First-principles data

A (11-20)-oriented slab of GaVO<sub>2</sub> (slab thickness of about 8 Å, indexed in the ordered cell, Ga atoms nearest the surface replaced with Al) was studied in DFT-PBEsol, where its average nearest-neighbor distance equals 1.957 Å, its height difference Δz between the highest and lowest atoms equals 6.926 Å and its distance from a substituent to the closest unsubstituted atom of the slab equals 2.012 Å.

Within DFT-HSE06, ordered AlP<sub>0.4</sub>As<sub>0.6</sub>(100) surface (C2, #5) (13.3 Å thick) is found to have an average nearest-neighbor distance of 2.348 Å, a film thickness measured between the outermost atomic centers of 12.77 Å and a closest atom–atom distance of 2.199 Å.

RhV<sub>7</sub>(100) surface (I4/mmm, #139) (4.2 Å thick) was studied in DFT-r2SCAN, where its average nearest-neighbor distance equals 2.400 Å, its film thickness measured between the outermost atomic centers equals 2.113 Å and its closest atom–atom distance equals 2.361 Å.

Zn<sub>2</sub>RuHf<sub>3</sub>(110) surface (P4/mmm, #123) (6.9 Å thick) was studied in DFT-r2SCAN, where its average nearest-neighbor distance equals 2.767 Å, its film thickness measured between the outermost atomic centers equals 4.770 Å and its closest atom–atom distance equals 2.652 Å.